First-principles data

## monoclinic FePd (iron palladium) in P2/m
r2SCAN results
mean atomic volume: 13.8 Å^3/atom

## monoclinic Ba15 O128 Sb2 Se15 V32 in Pm
HSE06 results
computed VBM–CBM gap: 1.87 eV

## trigonal N8 Sc3 Ti6 in P-31m
r2SCAN results
ΔH_f: -1.96 eV/atom

## HgBe2Te3 in Pmn21
r²SCAN+rVV10 results
mean atomic volume: 26.0 Å^3/atom

## spinel tricobalt tetraoxide, transition: Néel
HSE06 fit to orders results
MFA antiferromagnetic ordering temperature T_N by total-energy mapping with the HSE06 hybrid functional: 34 K
Curie–Weiss temperature Θ_CW from a spin-model fit to HSE06 energies of magnetic orders: -43 K
magnon bandwidth from HSE06 energy mapping: 8 meV
spin-wave velocity (HSE06, total-energy mapping): 2.3 km/s
lab value: Curie-Weiss temperature = -53 K (spinel)

## Zn4GeS6 in Cc
HSE06 results
computed minimum direct band gap: 2.54 eV
computed fundamental gap including spin–orbit effects: 2.53 eV
theoretical density: 3.86 g/cm³
decomposition energy (negative if stable): 97 meV atom⁻¹

## triclinic Na17Li3H2(CH3)2(CN2)8 in P1
HSE06 results
computed minimum direct band gap: 4.97 eV

## Ta5Ag in C2/m, (001) surface, slab: large
RPBE results
E_ads(O) from RPBE: 1.98 eV